Formula	Space group	Theory	Average Ba Bader charge [e]	Average Au Bader charge [e]	Average In Bader charge [e]
Ba3Au3In8	#71	DFT (r2SCAN)	1.24	-1.00	-0.09